Simulation summary

glassy In2O3, reaction In-O + H2S → In-SH + H-O of one molecule with one In-O bond, one site picked for a low TS, d(In–O) = 2.36 Å, CN(attacked In) = 6 O, CN(leaving O) = 4 In, ∠In–O–In = 93°, 93°, 134° to the bond; PBE0-D3(BJ) on r2SCAN+rVV10 geometries (remark: a learned potential made the glass); computed E_g (Γ point, unreacted cell without the molecule) 2.79 eV
amorphous In-Ga-Zn-O (In:Ga:Zn = 3:2:1), O atom (bonded to 3 In; 3.63 Å from the defect) at interstitial H (charge -1; as H on metal; nearest metals In at 1.8 Å, In at 1.9 Å, In at 2.7 Å, In at 3.0 Å and Zn at 3.2 Å); LAK on r2SCAN geometries (remark: such values missed their lab check; a learned potential made the glass; usually not the lowest form at this charge); electric quadrupole coupling constant C_Q of the O-17 nucleus 4.91 MHz
alpha-Al2O3 [R-3c], interstitial Pt, charge -1, spin 1/2, about C1 symmetry, nucleus: O with 3 Al at 1.77 to 1.95 Å, 2.68 Å from the atom with the most spin; PBEsol on HSE06 geometries (remark: this charge is never the stable one); ¹⁷O isotropic hyperfine coupling constant -31.4 MHz; axial component of the ¹⁷O hyperfine tensor, (A∥ − A_iso)/2 -2.47 MHz; ¹⁷O nuclear quadrupole coupling e²Qq/h 1.64 MHz; Voronoi spin population of the atom 0.018 electrons
R-stacked bilayer MoS2 sliding from the AbA BcB to the AbA CaC configuration, under +1% biaxial strain, stacking listed bottom to top, anions in uppercase; optB86b-vdW (remark: not checked against measurements); critical shear stress for interlayer sliding 500 MPa
(111) surface of germanium with every outermost atom terminated by a single hydrogen atom, etch step (*Ge)3GeBr + HBr(g) → (*Ge)2GeBr2 + *GeH (HBr breaking the Ge-Ge back bond), cell area 1.25 nm²; transition-state theory on HSE06-D3(BJ)//r2SCAN+rVV10 (remark: r2SCAN+rVV10 missed its lab check on barriers); log10 reaction rate (s⁻¹ per free site, from gas, 1 Torr, 25 °C) -26.3; log10 reaction rate (s⁻¹ per free site, from gas, 1 Torr, 250 °C) -13.8; log10 reaction rate (s⁻¹ per free site, from gas, 1 Torr, 600 °C) -7.0; common logarithm of the rate coefficient in s⁻¹ for crossing the barrier from the adsorbed state at 25 °C -21.1; common logarithm of the rate coefficient in s⁻¹ for crossing the barrier from the adsorbed state at 250 °C -6.7; common logarithm of the rate coefficient in s⁻¹ for crossing the barrier from the adsorbed state at 600 °C 0.9
gaseous LaCl3(OMe2), name: trichloro(dimethyl ether)lanthanum; binary-encounter-Bethe (BEB) theory on G0W0 levels//ωB97X-D3(BJ) (remark: not checked against measurements); σ_max (total electron-impact ionization) 23.5 Å²; electron energy at the peak of the ionisation cross section 70 eV
SiO2/Si3N4, Si dangling bond (backed by three N) with Sb in place of the Si (charge +1; spin moment 1 μB; 6.7 Å into the amorphous Si3N4 from the interface; nearest its centre are Sb at 0.0 Å, N at 2.0 Å and N at 2.0 Å) in a stack; PBEsol on HSE06 geometries (remark: atoms' shifts narrowly missed their lab check; one small model of the interface); initial-state contribution to the defect-induced Si 2p binding-energy shift ΔE_B of an individual atom 3.5 Å from the defect center (algebraically higher of 2 distinct shifts at that distance) 0.62 eV; initial-state N 1s BE with the defect minus that without it, for one atom 3.5 Å from the defect center 0.45 eV; initial-state N 1s BE with the defect minus that without it, for one atom 3.6 Å from the defect center 0.57 eV
Ni_2 on W(110)-(2×1)-O (0.5 ML, threefold hollow sites), putative global minimum, unreacted with the surface; RPBE (remark: the same calculation in r2SCAN+rVV10 missed its lab check); island binding energy per atom with respect to well-separated adatoms (> 0 if bound) 0.08 eV; detachment energy of one atom to an isolated adatom 0.16 eV; energy per atom relative to the bulk metal 0.63 eV; cluster binding energy per atom with respect to atoms in vacuum (> 0 if bound) 3.50 eV